{"compound": "Al2GaSb3", "space_group": "P3m1", "method": "GLLB-SC", "computed lowest direct band-gap energy E_dir [eV]": 0.954}
{"compound": "RbBrCl2", "space_group": "P63/mmc", "method": "PET-MAD-S 1.6 (machine-learned potential)", "elastic modulus C11 [GPa]": 11.86, "elastic modulus C12 [GPa]": 7.03, "elastic modulus C13 [GPa]": 8.49, "elastic modulus C33 [GPa]": 15.74, "elastic modulus C44 [GPa]": -2.14}